Computed values

α-cristobalite SiO2(101) surface with 4.9 single silanol groups/nm², reaction Ta-O-H* + AlMe3 → Ta-O-AlMe2* + CH4 (next cycle's ligand exchange; following O-H* + TaCl5 → O-TaCl4* + HCl and then O-TaCl4* + H2O → O-TaCl3(OH)* + HCl and then O-TaCl3(OH)* + H2O → O-TaCl2(OH)2* + HCl and then O-TaCl2(OH)2* + H2O → O-TaCl(OH)3* + HCl and then O-TaCl(OH)3* + H2O → O-Ta(OH)4* + HCl; the grafted Ta is bonded to one O and one OH of the surface), calculated in a cell of 1.63 square nanometers
functional: r²SCAN+rVV10
remark: charges from the smooth valence density
effective Bader charge at the TS geometry of the O atom taking part in the reaction: -1.34 e
effective Bader charge at the TS geometry of the H atom taking part in the reaction: 0.54 e
effective Bader charge at the TS geometry of the Al atom taking part in the reaction: 2.32 e
effective Bader charge at the TS geometry of the C atom taking part in the reaction: -0.59 e

α-Al2O3 (space group R-3c), Ca on Al's site next to a vacancy of Al, charge -3, spin 1/2, about C1 symmetry, nucleus: Ca with 6 O at 2.07 to 2.35 Å, part of the defect, 2.07 Å from the atom with the most spin
functional: HSE06 hybrid DFT
remark: the isotropic part lacks core polarization
a_iso for calcium-43: -16.4 MHz
anisotropic ⁴³Ca hyperfine constant b (A∥ = a + 2b): -4.10 MHz

fluorinated (-111) facet of m-HfO2 (θ_F = 18.3 nm⁻²), C atom (bonded to 3 H and Si; one of 3 alike) of intact adsorbed SiHMe3, areal coverage of 0.76 per square nanometer
functional: PBEsol ΔSCF on r²SCAN+rVV10 geometries
remark: not checked against measurements; the surface is metastable, as it has a lower form; a bond of the surface opens
core-level C 1s binding-energy shift (relative to C bonded to 3 H and Si in gaseous SiHMe3): -0.16 eV

cubic diamond (C), Si_C-Mg_C, charge -1, spin 1/2, about Cs symmetry, nucleus: C with 4 C at 1.52 to 1.55 Å, 4.33 Å from the atom with the most spin
functional: r²SCAN on HSE06 geometries
net spin within the atom's Voronoi cell: 0.011 electrons

C diffusion along the Σ5(210)[001] STGB in fcc Ag
functional: RPBE
remark: the same calculation in r2SCAN missed its lab check
Arrhenius activation energy for diffusion along [001], including any point-defect formation term: 0.26 eV
Arrhenius activation energy for diffusion along [1-20], including any point-defect formation term: 0.31 eV
activation energy difference relative to bulk diffusion, along the easiest direction: -0.45 eV
ΔQ + E_seg for the direction of lowest activation energy, with ΔQ = Qgb − Q_bulk: -0.64 eV

second activated complex formed as HF splits the tantalum–oxygen bond of TaO(OH)2-OTaO(OH)2 (a cluster mimicking Ta2O5) in aqueous solution, 2 further explicit waters, etchant at 1 mol/L, a path on which the metal first binds the new group; at this point: Ta-O breaks
functional: B3LYP-D4/C-PCM
remark: the vibrations don't confirm a saddle
tantalum–oxygen separation along the bond to the leaving group: 3.349 Å
imaginary frequency magnitude: 22 cm⁻¹

a Zn vacancy with added 2 H near the interface of amorphous Al2O3 on ZnO(11-20), 2.3 Å into the ZnO from interface 1
functional: HSE06 hybrid DFT
remark: one site in one model; not checked against measurements
energy required to remove 2 H as free atoms, with the charge staying at +1: 9.30 eV
energy required to remove 2 H as free atoms, with the charge staying at 0: 10.56 eV
binding energy of 2 H atoms with respect to free atoms, positive for bound, Fermi level at the middle of the ZnO band gap: 10.11 eV
E_bind (positive = bound) referenced to 2 H atoms in vacuum, EF = EC of ZnO: 7.68 eV

product complex of the gas-phase silylation Sc(Me-amd)3 + SiH4 → Sc(Me-amd)2(SiH3) + HMe-amd, singlet; HMe-amd: N,N'-dimethylacetamidine, Me-amd: N,N'-dimethylacetamidinate
functional: ωB97X-D3(BJ)
Sc-N internuclear distance for the bond broken in going from reactants to products: 2.26 Å
scandium-nitrogen bond order from Mayer analysis for the bond that the reaction breaks: 0.34
H-Si internuclear distance for the bond broken in going from reactants to products: 2.78 Å
hydrogen-silicon bond order from Mayer analysis for the bond that the reaction breaks: 0.02
Sc-Si bond distance (bond that forms during the reaction): 2.78 Å
Mayer bond order for the scandium–silicon bond established in the course of the reaction: 0.75

HfZrO4 (space group Pc), C on O's site next to F on O's site, polar orthorhombic phase, Hf and Zr in alternate (001) planes, charge 0, spin 1/2, on the O site with 1 Hf and 2 Zr at a mean 2.11 Å and the O site with 2 Hf and 2 Zr at a mean 2.19 Å, about C1 symmetry, nucleus: F with 2 Zr at 2.20 to 2.28 Å, 1 Hf at 2.26 Å and 1 O at 2.44 Å, part of the defect, 2.82 Å from the atom with the most spin
functional: PBEsol on HSE06 geometries
remark: this charge is never the stable one; in a test radical the isotropic part was over 25% off the all-electron value
Fermi contact hyperfine constant for ¹⁹F: -4.75 MHz
anisotropic hf coupling A_aniso of ¹⁹F (A∥ = A_iso + 2A_aniso): 2.32 MHz

gas-phase ion-pair formation e⁻ + Zr(NHMe)(NMe2)3 → Zr(NMe2)3⁺ + NHMe⁻ + e⁻
functional: ωB97M-V//ωB97X-D3(BJ)
remark: not checked against measurements
thermochemical threshold Eth(0 K): 8.78 eV

2H-MoTe2 (P63/mmc) with Se on 1% of the Te sites (2.6×10²⁰ cm⁻³), bulk layered crystal, periodic array of neutral dopants, at the undoped r2SCAN+rVV10 lattice, no spin-orbit coupling
functional: TASK on r²SCAN+rVV10 geometries
remark: not checked against measurements
cell volume times rms matrix element of the dopant potential between conduction states separated by 0.71 Å⁻¹ and lying 0.00 eV from the band edge: 12 eV Å³

amorphous InGaZnO_x (In/Ga/Zn molar ratio 5/1/6), O atom (bonded to 3 In and 1 Zn at 2.12 to 2.20 Å), sample 6, generated by quenching, no defect introduced
functional: LAK on r²SCAN geometries
remark: such values missed their lab check; a learned potential made the glass
C_Q (e²qQ/h) of ¹⁷O: -2.40 MHz

a-GaZnO (Ga:Zn = 2:1), Ga atom (bonded to 5 O at 1.88 to 1.96 Å), sample 8, generated by quenching, no defect introduced
functional: LAK on r²SCAN geometries
remark: such values missed their lab check; a learned potential made the glass
quadrupole interaction constant C_Q of the ⁷¹Ga nucleus: -16.3 MHz

niobium-doped Ga2O3 in the α (R-3c) phase (Nb on 6.25% of Ga sites, 2.6×10²¹ Nb atoms per cm³), periodic charge-neutral doping, pristine r2SCAN lattice constants, SOC not included
functional: r2SCAN meta-GGA
remark: the same calculation in HSE06 missed its lab check; dopant states pin the Fermi level, so the carrier count is an estimate
electron optical mass (pristine host, rigid-band model, same carrier concentration): 0.277 m_e
bare plasma energy for the same number of electrons in the rigid bands of the undoped host: 0.622 eV

O vacancy with added 2 H near the interface of SiO2 on Si(001) (model 2), a-SiO2 side of interface 1, d = 0.2 Å
functional: r2SCAN meta-GGA
remark: one site in one model; one charge is only metastable; the same calculation in HSE06 missed its lab check
defect level (+2/+1) above EV of silicon: -0.49 eV
defect level (+2/0) above EV of silicon: -1.21 eV
defect level (+1/0) above EV of silicon: -1.92 eV

zinc-blende GaP (space group F-43m), V_P-Mg_Ga, ground-state configuration in each charge state
functional: r2SCAN meta-GGA
remark: not checked against measurements
defect relaxation volume for q = 0: -7.1 Å^3
lowest (most negative or least positive) strain derivative of the formation energy among defect orientations, (001) biaxial tension, q = 0: 45 meV/%
upper bound over defect orientations of the formation energy change per unit tensile biaxial strain in the (001) plane, defect charge 0: 45 meV/%
strain sensitivity of the defect formation energy under [110] uniaxial tensile stress, signed minimum over orientations (q = 0): 17 meV/%
maximum ∂E_form/∂ε over orientations, uniaxial tension along [110] with lateral relaxation, charge state 0: 27 meV/%

clean Ge(100)-p(2×2) surface with asymmetric dimers, C atom (in C2H5; bonded to 2 H and C, and to Ge of the surface) of reacted AlEt3 (split into C4H10Al (on Ge) and C2H5 (on Ge)), areal coverage of 0.78 per square nanometer
functional: PBEsol ΔSCF on r²SCAN+rVV10 geometries
remark: not checked against measurements; other products may be lower
carbon 1s core-electron binding energy shift (ΔCEBE) from C bonded to 2 H, C and Al in an isolated Al(C₂H₅)₃ molecule: -0.79 eV

the second intermediate in the aqueous cleavage of the Ge-N bond of GeF3-NH2 (a cluster model of the oxidised surface of a nitride of Ge) by HF, 3 further explicit waters, etchant at 1 mol/L, associative path; at this point: adduct
functional: B3LYP-D4/C-PCM
germanium–nitrogen separation along the bond to the leaving group: 1.923 Å

SiCH3 adsorbed on the (010) surface of ScSi with mixed Sc/Si termination (lattice parameters c < a < b)
functional: RPBE//rev-vdW-DF2
remark: the same calculation in rev-vdW-DF2 missed its lab check
reaction energy to form it from the gases CH4, SiH4 and H2: 0.42 eV

gaseous As(NEt2)2(OH), name: bis(diethylamino)(hydroxy)arsine
functional: G0W0@ωB97X-D3(BJ)//ωB97X-D3(BJ)
vertical ionization energy from occupied level 1 (counted from the HOMO, degenerate levels as one): 8.0 eV
vertical ionization energy from occupied level 2 (counted from the HOMO, degenerate levels as one): 8.7 eV
vertical ionization energy from occupied level 3 (counted from the HOMO, degenerate levels as one): 10.2 eV
vertical ionization energy from occupied level 4 (counted from the HOMO, degenerate levels as one): 10.9 eV
vertical ionization energy from occupied level 5 (counted from the HOMO, degenerate levels as one): 11.8 eV
vertical ionization energy from occupied level 6 (counted from the HOMO, degenerate levels as one): 12.1 eV

Ta2AlC (space group P6_3/mmc), Nb_Ta
functional: r2SCAN meta-GGA
Nb magnetic moment: 0 μB
relaxation volume: 0.6 Å^3
closest Nb-C contact: 2.19 Å
closest Nb-Al contact: 2.84 Å

subsurface O interstitial in Pt(111), least strongly bound atom of the O adlayer (4.2 nm⁻², 2 per cell), lowest-energy site at a depth of 2.15 to 4.3 Å, other adatoms remaining on the surface
functional: RPBE on rescaled rev-vdW-DF2 geometries
remark: the same calculation in rev-vdW-DF2 missed its lab check on pure metals
energy relative to the O adatom: 2.33 eV

amorphous InGaZnO4 with 6.9 OH/nm², reaction O-H* + O-Zr(NMe2)3* → (O)2Zr(NMe2)2* + HNMe2 (later ligand exchange; following O-H* + Zr(NMe2)4 → O-Zr(NMe2)3* + HNMe2; the grafted Zr is bonded to one O and one OH of the surface), cell cross-section 1.16 nm² parallel to the surface
functional: HSE06-D3(BJ)//r²SCAN+rVV10
remark: r2SCAN+rVV10 missed its lab check on barriers; a lower path may exist; may be largely strain; one patch of a glass that a learned potential made; other bonds change too; the saddle may be that of another motion
Ea,rev (largest minimum-to-saddle rise): 0.79 eV

layered hexagonal (held flat) AlN with Zn on 16.7% of the cation sites and Hf on 16.7% of the cation sites, clamped to the wurtzite phase's (0001) plane at +3% biaxial strain, one quasi-random Al32Zn8Hf8N48 cell
functional: DFT (PBEsol)
remark: not checked against measurements
ΔE relative to the wurtzite film: 120.5 meV per formula unit